Calculated properties

DFT (PBEsol) gives the band of the skeletal bend at CH bonded to two C and Hf (mixed with the bend of CH bonded to two C and Hf; skeletal bend at Hf bonded to 10 C, Cl and O; the higher in wavenumber of 2 such; 4 modes per cell) at the reacting site before the step O-Hf(C5H5)2Cl* + H2O → O-Hf(C5H5)2(OH)* + HCl (earlier: HfCp2Cl2 binds at O-H and loses Cl as HCl) on α-cristobalite SiO2(101) surface with 4.9 single silanol groups per nm² (1.6 nm² cell) (remark: not checked against measurements; rough, from few k-points) an in-plane infrared intensity Ix + Iy per cell of 17 km/mol.